DFT results

We ran DFT-r2SCAN on Sc5BSe4 in I4/m, #87 and found that its mean Bader charge (Sc) is 1.62 e, its mean Bader charge (B) is -2.31 e and its mean Bader charge (Se) is -1.45 e.